PBE predicts that cubic CsKTl2F6 (space group F-43m) (remark: doubtful: the cell and its end members may not have kept one structure) has an energy of mixing from CsTlF3 and KTlF3 in the Fm-3m structure of 1.408 meV/atom.